Computed values

Task: estimate the GGA-PBEsol result for ordered Sc0.75Al0.25N [I4/mmm] ((001) plane strained biaxially by +1%).
Answer: mean atomic volume 11 Å³ per atom